First-principles data

## (010)-oriented TiW7 surface (Cmmm, #65), film thickness 4.5 Å
GGA-PBEsol results
work function: 4.70 eV

## NiFe, slab model of the (101) surface, ~10 Å slab cut parallel to {111} of the cubic parent structure, with Mn occupying the outermost Fe sites
GGA-PBE results
work function: 4.70 eV

## (10-10)-oriented K2HgAs surface (P6_3/mmc, #194), film thickness 4.5 Å
GGA-PBEsol results
remark: doubtful
work function: 1.35 eV

## (001)-oriented orthorhombic Co2P surface, film thickness 6.5 Å
GGA-PBEsol results
work function: 4.93 eV

## (100)-oriented RuCoNiCu surface (I-4m2, #119), film thickness 5.3 Å
GGA-PBE results
work function: 4.97 eV

## (100)-oriented HfNbO4 surface (Pmmn, #59), film thickness 3.6 Å
PW91 results
work function: 3.50 eV

## (10-10)-oriented HfN surface (P6_3/mmc, #194), film thickness 10.8 Å
PW91 results
work function: 3.13 eV
measured: HfN (Fm-3m): work function 3.7 eV

## TaNb3N4 (Imm2), (100) surface, 5.9 Å film
GGA-PBEsol results
work function: 4.17 eV